single Na atom adsorbed on a suspended 2H-MoTe2 monolayer by hybrid DFT (HSE06) (remark: may be a broken-symmetry spin state; such sites, shapes and spins missed their lab check) -> net magnetic moment from spin at q = 0 1 Bohr magnetons